Simulation summary

Task: estimate the PBEsol result for orthorhombic Cr2 Mo5 [Fmmm].
Answer: average volume per atom 14 A^3/atom